## Sr3AlWN5 in P21
r2SCAN results
magnetic moment: 0.00 μB/atom

## tetragonal Sr2Pb2HoCu3O8 in P4/mmm, no. 123
r2SCAN results
remark: 4f moments left out
magnetic moment: 0.00 μB/atom

## tetragonal Mn2Co4RhGa8 in P4/mmm, no. 123
r2SCAN results
magnetic moment: 0.27 μB/atom

## hexagonal Ti2Ni4P3 in P-62m, no. 189
r2SCAN+rVV10 results
magnetic moment: 0.00 μB/atom

## K2Pt3TiI6Cl6 in C2/m
r2SCAN results
magnetic moment: 0.00 μB/atom

## monoclinic VMn5C3 in P2/m, no. 10
r2SCAN results
remark: the magnetic order is undecided
magnetic moment: 1.46 μB/atom

## V5SiO8 in F-43m
r2SCAN+U results
remark: the magnetic order is undecided
magnetic moment: 0.00 μB/atom

## InCrO4 in Cmcm
r2SCAN+U results
remark: the magnetic order is undecided
magnetic moment: 0.00 μB/atom

## trigonal Al7C in P321, no. 150
r2SCAN results
magnetic moment: 0.00 μB/atom

## tetragonal Fe5Pt3 in I4/mmm, no. 139
r2SCAN results
magnetic moment: 2.07 μB/atom

## monoclinic MnFe2IrO6 in C2/m, no. 12
r2SCAN+U results
magnetic moment: 0.00 μB/atom

## monoclinic La2FeTiSiN3 in P2_1/m, no. 11
r2SCAN results
magnetic moment: 0.00 μB/atom